Simulation summary

La₉In₃N₂ [P3̄m1, trigonal] was studied in PBEsol, where its resistivity ρ_a at T = 300 K equals 66 uOhm cm and its resistivity ρ_c at T = 300 K equals 53 uOhm cm. Within HSE06 + spin-orbit coupling, holes in In4Sn3O12 [P1] (remark: The holes are so heavy that they may hop rather than move in bands, which the calculation assumes) is found to have a thermopower at 900 K for a doping level of 1e+18 cm⁻³ of 870 μV/K, a thermopower at 900 K for a doping level of 1e+19 cm⁻³ of 671 μV/K, a thermopower at 900 K for a doping level of 1e+20 cm⁻³ of 473 μV/K and a thermopower at 900 K for a doping level of 1e+21 cm⁻³ of 275 μV/K.